Compound, System, Theory, Remark, Result
a-SiO2 (4.1 OH/nm²), "tetraisopropoxohafnium adsorbed on a full inhibitor layer of (dimethylamino)trimethylsilane (bound by SiMe3(NMe2) + H* → SiC3H9* + C2H7N; 2.8 per nm²), 1.45 nm² cell, gas at 10 Pa", transition-state theory on HSE06-D3(BJ)//r2SCAN+rVV10, not checked against measurements; one patch of a glass that a learned potential made; the slab has a lower form; with estimated vibrations, "log10 of the equilibrium fractional coverage by the intact molecule, ignoring reactions (250 °C) -8.1"
"InGaZnO4 (amorphous, low density, 5.53 g/cm³)", "O atom (bonded to 2 In, 1 Ga and 1 Zn at 1.92 to 2.18 Å), defect-free, quenched sample 2", LAK on r2SCAN geometries, such values missed their lab check; a learned potential made the glass, quadrupole coupling C_Q of ¹⁷O -2.29 MHz